Calculated properties

r2SCAN+rVV10 gives triclinic MnFeSnSe3 (P-1) a V/N of 23.2 A^3/atom. r2SCAN gives rhombohedral GaSi5 (R-3m) a V/N of 20.1 A^3/atom. r2SCAN predicts that LiCo3C (Pm-3m) has a V/N of 10.6 A^3/atom. HSE06 gives Sc2GaTiO6 (Pna21) a V/N of 11.6 A^3/atom.